First-principles data

When the reaction Si-H + HBr → Si-Br + H2 of one molecule with one Si-H bond in amorphous SiCN:H with a hydrogen content of 39 at.% (simulation cell Si36N22C28H54) (single site chosen for low TS energy, bond length: 1.5 Å, attacked Si coordination: 1 H + 1 N + 2 C, leaving H coordination: 1 Si) is calculated with r²SCAN+rVV10 (remark: the glass is a bond-switching model; the highest of 2 saddles), the ZPE correction to the TS energy (relative to the gas-phase molecule and the empty glass) is 0.00 eV.